Simulation summary

the reaction MoF* → Mo* + F* on Mo/N-terminated β-Mo2N(001) by r2SCAN+rVV10//rev-vdW-DF2 (remark: the same calculation in rev-vdW-DF2 missed its lab check) → intrinsic activation energy of the surface step, from the adsorbed reactant 1.08 eV
NH2/NH-terminated a-Si3N4 (4.3 NH2 nm⁻², 4.3 NH nm⁻²), C atom (in C7H6O; bonded to 3 C) of reacted benzaldehyde (inserted into a surface Si-N bond), adsorbate coverage of 0.86 per nm² by HSE06 ΔSCF on r2SCAN+rVV10 geometries (remark: not checked against measurements; one small patch, and a learned potential made the glass; the surface is metastable, as it has a lower form; other products may be lower) → core-level C 1s binding-energy shift (relative to C bonded to 3 C in gaseous benzaldehyde) -1.21 eV
acac adsorbed on Mo(321), acac: acetylacetonate by RPBE//rev-vdW-DF2 (remark: the same calculation in rev-vdW-DF2 missed its lab check) → reaction energy to form it from the gases CH4, H2O and H2 4.39 eV
HCl adsorbed on the clean α-Al2O3(1-102) surface, coverage 0.82 per nm², reacted: split into Cl (on Al) and H (on O), 1 Cl-H bond opened by ωB97M-V//r2SCAN+rVV10 (remark: not checked against measurements; other products may be lower) → reactive adsorption energy E_ads vs. gas-phase adsorbate (more negative = stronger binding) -2.02 eV
Ru(10-15) slab with adsorbed cyclo[C(C(C)(CH2))CCHC(CH2)CHCH] by rev-vdW-DF2 → nearest surface Ru distance from adsorbate C 1.98 Å, max. C-C bond length (adsorbate) 1.50 Å
bare Ir(111), C atom (in CH3; bonded to 3 H, and to Ir of the surface) of reacted ZnMe2 (split into CH3Zn (on Ir) and CH3 (on Ir)), coverage 0.98 per nm² by r2SCAN ΔSCF on r2SCAN+rVV10 geometries (remark: not checked against measurements; other products may be lower) → core-level C 1s binding-energy shift (relative to C bonded to 3 H and Zn in gaseous ZnMe2, after adding the adsorbate-free surface's work function) -1.42 eV, initial-state part of the C 1s shift (relative to C bonded to 3 H and Zn in gaseous ZnMe2, after adding the adsorbate-free surface's work function) 1.51 eV, final-state (screening) part of the C 1s shift (relative to C bonded to 3 H and Zn in gaseous ZnMe2, after adding the adsorbate-free surface's work function) -2.93 eV
elemental gallium [Cmcm] by r2SCAN+SOC (remark: not checked against measurements; the lattice has imaginary phonons at 295 K in one or more functionals) → (ρ₀λ)_a, constant mean free path 8.39 ×10⁻¹⁶ Ω m², ρ₀λ product along b (constant mean free path approximation) 8.16 ×10⁻¹⁶ Ω m², ρ₀λ product along c (constant mean free path approximation) 5.65 ×10⁻¹⁶ Ω m², product of bulk resistivity and electron mean free path, averaged over current directions, with constant mean free path 7.16 ×10⁻¹⁶ Ω m²
solute Ga(OH)F(H2O)-OGa(OH)2(H2O) in liquid H2O, before any attack on the bond shown by the dash, its lowest tautomer has a proton moved by ωB97M-V/SMD//B3LYP-D4 → WBI of the Ga–O bond to the leaving group 0.47, net atomic charge of the gallium centre from intrinsic atomic orbitals 1.46 e, IAO atomic charge on the departing O atom -0.82 e, HOMO energy -11.099 eV, LUMO eigenvalue (state may have diffuse character) 0.247 eV
HCOOH adsorbate on a clean amorphous InGaZnO4 substrate, non-dissociative adsorption, θ = 0.86 nm⁻² by rev-vdW-DF2//r2SCAN+rVV10 (remark: not checked against measurements; one small patch, and a learned potential made the glass; at best metastable, as a reacted form is lower in r2SCAN+rVV10) → ΔE_ads (negative means binding) -1.29 eV
otherwise H-passivated 4H-SiC(000-1), reaction C2H4(g) → C2H4* (addition to dangling bonds; one C atom bonds to the bare site) at a bare C atom, H on an adjacent C, 0.98 nm² surface cell by transition-state theory on ωB97M-V//r2SCAN+rVV10 (remark: r2SCAN+rVV10 missed its lab check on barriers) → log rate (base 10, s⁻¹ per free site) with the gas at 1 Torr as the initial state, at 1100 °C 2.7, log rate (base 10, s⁻¹ per free site) with the gas at 1 Torr as the initial state, at 1350 °C 2.8, log rate (base 10, s⁻¹ per free site) with the gas at 1 Torr as the initial state, at 1600 °C 2.9
a regular Si-O bond near the interface of SiO2 on the polar faces of 4H-SiC, 0.1 Å into the amorphous SiO2 from interface 1, the Si face, (0001), of 4H-SiC against SiO2, total charge 0, reaction: Si-O + H2 → Si-H + H-O by HSE06 + transition-state theory with a kT/h prefactor (remark: one path at one site in one model; not checked against measurements) → log10 of the reverse-reaction rate per second with zero-point vibrational energy correction, 125 °C 4.8, log10 of the reverse-reaction rate per second with zero-point vibrational energy correction, 400 °C 8.3
F occupying the oxygen site in amorphous 2:1:1 In-Ga-Zn oxide, on a threefold O site with In neighbors at 2.02, 2.06 and 2.12 Å in the pristine host, Fermi energy at the conduction band edge, with respect to ½F2 and ½O2 by DD-PBE0 (remark: a learned potential made the glass; not checked against measurements; one site in one model; the ion has left its site, so it's more like an interstitial near a neutral vacancy) → defect formation energy, q = -1 -0.52 eV
prereaction complex for the ligand exchange MoO2I2(g) + AlH3(g) → MoH(O)2I(g) + AlH2I(g), multiplicity: singlet by ωB97X-D3(BJ) → distance between the Mo and I atoms whose bond is broken in the reaction 2.57 Å, Mayer bond order of the reaction's scissile Mo–I bond 1.23, distance between the Al and H atoms whose bond is broken in the reaction 1.68 Å, Mayer bond order of the reaction's scissile Al–H bond 0.55, Mo–H distance (bond formed in the reaction) 2.08 Å, MBO of the Mo–H bond that forms in the reaction 0.36
Ge–O bond scission in Ge(OH)F2-OGe(OH)3, a molecular model of GeO2, via acidic hydrolysis with H3O⁺ in water, 3 additional explicit H₂O, etchant at 1 mol L⁻¹, associative reaction path by r2SCAN-D4/SMD//B3LYP-D4 (remark: this method missed its lab check; probably too high, as the hydronium must stay beside the bond) → effective activation Gibbs energy at 25 °C (maximum rise above the lowest preceding minimum, reactants included) 46.6 kJ/mol, log10 of the pseudo-first-order Eyring rate constant per bond in s⁻¹ at 25 °C and 1 mol/L etchant 4.6
α-cristobalite SiO2(101) with 4.9 Si-H per nm², reaction Ru(tmm)(CO)3 → Ru(tmm)(CO)2* + CO (Ru(tmm)(CO)3 = tricarbonyl(trimethylenemethane)ruthenium), 1.63 nm² cell, gas at 10 Pa by transition-state theory on ωB97M-V//r2SCAN+rVV10 (remark: r2SCAN+rVV10 missed its lab check on sticking probabilities; a higher saddle may lie on the way) → lg(r_net / s⁻¹) per site, competing pathways excluded, T = 150 °C -14.3, lg(r_net / s⁻¹) per site, competing pathways excluded, T = 250 °C -11.4, lg(r_net / s⁻¹) per site, competing pathways excluded, T = 350 °C -9.4, lg(r_net / s⁻¹) per site, competing pathways excluded, T = 450 °C -8.0
the gas-phase dissociative electron attachment e⁻ + AlMe2F → AlMe2⁻ + F by r2SCAN-D4//ωB97X-D3(BJ) (remark: not checked against measurements) → reaction threshold energy from thermochemistry at 0 K 6.07 eV